First-principles data

Crystal & Space group & Case & Method & Volume per atom [Å^3/atom] \\
\hline
HfVO$_4$ (hafnium vanadium oxide) & I-4m2, #119 & - & CHGNet 0.3.0 (machine-learned potential) & 13 \\
LiAu$_2$Sb$_2$ (lithium gold antimonide) & I4/mmm, #139 & under 0.5 GPa pressure & PET-OMat-S (machine-learned potential) & 25 \\
Er$_3$V$_2$MnGe$_6$ (erbium vanadium manganese germanide) & Cmmm, #65 & - & PBE & 18 \\
NbSi$_5$C$_3$Ge$_3$ & P3m1, #156 & - & PET-OMAD-S (machine-learned potential) & 16 \\